{"compound": "Al2 Co1 Ni2", "space_group": "R-3m, #166", "method": "r2SCAN+rVV10", "theoretical energy band gap [eV]": 0.00}
{"compound": "Ag1 Hf1 Sc1 Se4", "space_group": "Imma, #74", "method": "HSE06", "theoretical energy band gap [eV]": 1.15}
{"compound": "FeSeS", "space_group": "P213", "system": "(001) surface, 11.0 Å film", "method": "HSE06", "theoretical energy band gap [eV]": 2.52}
{"compound": "Bi1 Lu1 O2", "space_group": "R-3m, #166", "method": "mTASK", "theoretical energy band gap [eV]": 0.00}
{"compound": "Ca1 Mg4 Pt2 Sr1", "space_group": "Pm, #6", "method": "rev-vdW-DF2", "theoretical energy band gap [eV]": 0.00}
{"compound": "Ag2 Ca3 Mg1", "space_group": "P4/mmm, #123", "system": "(101) facet, slab thickness = 10.4 Å", "method": "r²SCAN", "theoretical energy band gap [eV]": 0.00}
{"compound": "S1 Te1 W1", "space_group": "F-43m, #216", "method": "r2SCAN+SOC", "theoretical energy band gap [eV]": 0.00}
{"compound": "Pd6Ge2As", "space_group": "P-62m", "method": "rev-vdW-DF2", "theoretical energy band gap [eV]": 0.00}
{"compound": "Br1 Cl5 Cs2 Os1", "space_group": "I4mm, #107", "system": "(100) facet, slab thickness = 10.9 Å", "method": "HSE06", "theoretical energy band gap [eV]": 1.30}
{"compound": "ordered PtSe1.5Te0.5", "space_group": "P2/m, #10", "method": "HSE06", "theoretical energy band gap [eV]": 0.00}
{"compound": "Al2 Mg1 Pt4 Y1", "space_group": "R-3m, #166", "system": "(11-20) facet, slab thickness = 10.7 Å", "method": "HSE06", "theoretical energy band gap [eV]": 0.00}
{"compound": "Fr2AsOF5", "space_group": "I4mm", "system": "(100) surface, 9.5 Å film", "method": "HSE06", "theoretical energy band gap [eV]": 5.02}
{"compound": "Fe4 Ga1 Ir2 Ru2 Ti4 Zn3", "space_group": "Fmm2, #42", "method": "r²SCAN", "remark": "doubtful", "theoretical energy band gap [eV]": 0.00}
{"compound": "Al6 Cu2 Ru1 W1", "space_group": "Amm2, #38", "system": "(010) facet, slab thickness = 4.3 Å", "method": "HSE06", "theoretical energy band gap [eV]": 0.00}
{"compound": "Hf3 S3 Se2 Te1", "space_group": "R3, #146", "system": "isolated sheet, 1-layer", "method": "HSE06+D3", "theoretical energy band gap [eV]": 1.19}
{"compound": "As1 S1 Sn1", "space_group": "P-1, #2", "method": "HSE06+D3", "theoretical energy band gap [eV]": 1.32}